Computed values

alpha-quartz silica [P3_221], P_Si–F_O, charge -1, spin 1/2, about C1 symmetry, nucleus: O with 2 Si at 1.59 to 1.71 Å, 2.98 Å from the atom with the most spin / HSE06 hybrid DFT (remark: this charge is never the stable one) / p contribution to the site's PAW-sphere spin magnetisation: 0.011 electrons
β-silicon nitride, V_Si–V_N, charge 0, spin 1/2, on the N site with 3 Si at a mean 1.73 Å, about Cs symmetry, nucleus: N with 3 Si at 1.70 to 1.75 Å, 2.7 Å from the atom with the most spin, mean of 2 alike / HSE06 hybrid DFT / p contribution to the site's PAW-sphere spin magnetisation: 0.032 electrons
monoclinic HfO2 [P21/c], C on O's site next to F on O's site, charge +2, spin 1/2, on the O site with 3 Hf at a mean 2.08 Å and the O site with 3 Hf at a mean 2.08 Å, about C1 symmetry, nucleus: O with 4 Hf at 2.12 to 2.25 Å, 3.19 Å from the atom with the most spin / HSE06 hybrid DFT / p contribution to the site's PAW-sphere spin magnetisation: 0.009 electrons
anatase titanium dioxide, point defect Sn_Ti, charge +1, spin 1/2, about C2v symmetry, nucleus: Ti with 6 O at 1.81 to 2.13 Å, 2.13 Å from the atom with the most spin, mean of 2 alike / HSE06 hybrid DFT / p contribution to the site's PAW-sphere spin magnetisation: -0.003 electrons / d-orbital spin population in the atom's PAW sphere: -0.019 electrons
alpha-alumina [R-3c], H_i–N_O, charge -1, spin 1/2, about C1 symmetry, nucleus: O with 4 Al at 1.86 to 1.97 Å and 1 H at 2.02 Å, 2.02 Å from the atom with the most spin / HSE06 hybrid DFT (remark: this charge is never the stable one) / p contribution to the site's PAW-sphere spin magnetisation: 0.042 electrons
HfSiO4 [I41/amd], B on Si's site, charge 0, spin 1/2, about Cs symmetry, nucleus: O with 1 B at 1.45 Å and 2 Hf at 2.14 to 2.22 Å, 2.5 Å from the atom with the most spin, mean of 2 alike / HSE06 hybrid DFT / p contribution to the site's PAW-sphere spin magnetisation: 0.039 electrons
ZnO (zinc oxide), point defect Sb_Zn, charge +2, spin 1/2, about C3v symmetry, nucleus: O with 1 Sb at 1.99 Å and 3 Zn at 2.08 to 2.10 Å, 1.99 Å from the atom with the most spin, mean of 3 alike / HSE06 hybrid DFT (remark: this charge is never the stable one) / p contribution to the site's PAW-sphere spin magnetisation: 0.118 electrons